CaNiPH (space group P4/nmm) | r2SCAN | magnetic moment 0.0 μB per atom
ScRh6P4 (space group P-6m2) | PBE | magnetic moment 0.0 μB per atom
ZnNa₂GeS₄ (space group No. 82) | r2SCAN+rVV10 | magnetic moment 0.0 μB per atom
ScB (scandium monoboride) (space group No. 194) | r2SCAN+rVV10 | magnetic moment 0.0 μB per atom
TaLi₃S₄ (space group No. 5) | r2SCAN | magnetic moment 0.0 μB per atom
BiAgMg (space group No. 216) | r2SCAN+rVV10 | magnetic moment 0.0 μB per atom
RbInH4 (space group I41/a) | PBEsol | magnetic moment 0.0 μB per atom
CdNaSb (space group No. 62) | HSE06+D3 | magnetic moment 0.0 μB per atom
CdSiP₂O₈ (space group No. 12) | r2SCAN | magnetic moment 0.0 μB per atom
Au₃Hg₂AgS₄ (space group No. 2) | r2SCAN+rVV10 | magnetic moment 0.0 μB per atom
WNbCsO₆ (space group No. 9) | HSE06 | magnetic moment 0.0 μB per atom
CuYS₂ (space group No. 62) | r2SCAN | magnetic moment 0.0 μB per atom
Cs2SnSiH6 (space group R3m) | r2SCAN+rVV10 | magnetic moment 0.0 μB per atom
NiSi₂P₃ (space group No. 36) | r2SCAN | magnetic moment 0.0 μB per atom
Zr5Os (space group Cmcm) | r2SCAN+rVV10 | magnetic moment 0.0 μB per atom
LiLaSb2 (space group P21/m) | r2SCAN | magnetic moment 0.0 μB per atom
ReTaSi (space group No. 189) | r2SCAN | magnetic moment 0.0 μB per atom
Bi₂Cu₂Th (space group No. 164) | r2SCAN | magnetic moment 0.0 μB per atom
Hf₉Ca₄Li₂N₁₄ (space group No. 164) | r2SCAN | magnetic moment 0.0 μB per atom
Ga2SiAsSe2 (space group P3m1) | r2SCAN+rVV10 | magnetic moment 0.0 μB per atom
Ba₄LiSb₃O₁₂ (space group No. 229) | r2SCAN | magnetic moment 0.0 μB per atom
NbNaSeS (space group No. 156) | r2SCAN | magnetic moment 0.0 μB per atom
CuCrS₂ (copper chromium disulfide) (space group No. 160) | r2SCAN+rVV10 | magnetic moment 0.0 μB per atom
LiCuS4 (space group P2/m) | r2SCAN | magnetic moment 0.0 μB per atom
PtIrLi₂ (space group No. 166) | r2SCAN+rVV10 | magnetic moment 0.0 μB per atom
KIO3 (space group I23) | r2SCAN | magnetic moment 0.0 μB per atom
AuTl2As (space group P63/mmc) | PBEsol | magnetic moment 0.0 μB per atom
Al₂ZnHf (space group No. 139) | r2SCAN | magnetic moment 0.0 μB per atom
TlScPo₂ (space group No. 166) | r2SCAN | magnetic moment 0.0 μB per atom
AgGaGeS₄ (AGGS) (space group No. 82) | r2SCAN+rVV10 | magnetic moment 0.0 μB per atom
IrKH₄ (space group No. 123) | r2SCAN | magnetic moment 0.0 μB per atom
Bi2In2Se3 (space group R-3m) | r2SCAN+rVV10 | magnetic moment 0.0 μB per atom